## Sr<sub>2</sub>RuIrSi<sub>2</sub> (P-4m2)
r²SCAN results
nearest neighbours (Ir–Si): 2.38 Å
nearest neighbours (Ru–Si): 2.38 Å
nearest neighbours (Sr–Si): 3.28 Å

## Fe<sub>2</sub>HBr<sub>8</sub> (C2/m)
r2SCAN+U+rVV10 results
nearest neighbours (H–Br): 1.71 Å
nearest neighbours (Fe–Br): 2.29 Å

## Co<sub>21</sub>In<sub>2</sub>B<sub>6</sub> (Fm-3m)
r²SCAN results
nearest neighbours (Co–B): 2.08 Å
nearest neighbours (Co–Co): 2.36 Å
nearest neighbours (Co–In): 2.51 Å

## Bi<sub>3</sub>TiNbO<sub>9</sub> (P2<sub>1</sub>)
r²SCAN results
nearest neighbours (Ti–O): 1.79 Å
nearest neighbours (Nb–O): 1.84 Å
nearest neighbours (Bi–O): 2.18 Å